First-principles data

At the r2SCAN meta-GGA level, monoclinic Ti₃Re₂₃Si₃ in Cm, no. 8 shows a calculated band gap of 0.0 eV. According to r2SCAN meta-GGA, tetragonal Rh₄PtCu₄Zn₇Ge₂ in P4/mmm, no. 123 has a bulk modulus of 166 GPa. At the r2SCAN meta-GGA level, a (12-32)-oriented rhombohedral Sr₄IrO₆ surface in R-3c, no. 167 shows a surface energy of 1.1 J/m². According to r2SCAN meta-GGA, a (0 0 1)-oriented tetragonal Hf₄GaGe surface in I422, no. 97 has a surface energy of 2.1 J/m². According to HSEsol, Ba5Bi6TeCl30 in C2 has a volume of 32 Å³ per atom. At the r2SCAN meta-GGA level, the (10-14) surface of IrCu2Zn in R3m shows a surface energy of 1.5 J/m². At the the study of adsorption in HSE06 (starting from r2SCAN's structures) level, a (1 0 -1)-oriented monoclinic Mg₃WN₄ surface in P2/c, no. 13 (slab: large) shows an adsorption energy of H by HSE06 of -0.08 eV. According to r2SCAN meta-GGA, cubic Ta₄Ni₇Al₄ in P-43m, no. 215 has a density of 10.11 g/cm³, an energy above competing phases of 70 meV/atom, a cohesive energy of 5.67 eV/atom and a states at Fermi level of 0.58 per eV per atom. According to r2SCAN meta-GGA, rhombohedral Tl₃PbRu₄O₁₄ in R-3m, no. 166 (remark: the magnetic order is undecided) has a largest atomic moment of 1.21 μB, a magnetisation of 0.00 T and a size of the spin polarisation at Fermi level of 0.00 %. At the G0W0@r2SCAN (with r2SCAN's spin-orbit coupling added) level, Bi6As10O23 in P1 shows a calculated least direct gap by G0W0 with spin-orbit coupling of 3.20 eV and a calculated excess of the least direct gap over the band gap by G0W0 with spin-orbit coupling of 0.03 eV. At the r2SCAN+D4 level, rhombohedral BiSb₃Te₆ in R-3m, no. 166 shows a bulk modulus of 28 GPa. In experiments on Bi0.5Sb1.5Te3 (alloy, R-3m), the bulk modulus is 43.7 GPa (initial sample before powdering, 4 mass% excess Te, ultrasonic). According to r2SCAN meta-GGA, tau4-FeAl₃Si₂ in Pbcn, no. 60 has a bulk modulus of 126 GPa. According to r2SCAN meta-GGA, Sc2Si2S7 in P21/c has a magnetic moment of 0.0 μB per atom. According to r2SCAN meta-GGA, cubic Pb₃Ir₃O₁₁ in Pn-3, no. 201 has a bulk modulus of 128 GPa. According to r2SCAN+rVV10, tetragonal Na₅Fe₄(AsO₄)₅(SeO₄) in I-4c2, no. 120 has a shear modulus of 54 GPa and a Young's modulus of 138 GPa. At the HSE06 hybrid DFT level, monoclinic Mg₃Zn₅Pt₄O₁₆ in P2/m, no. 10 shows a formation energy of -1.4 eV per atom.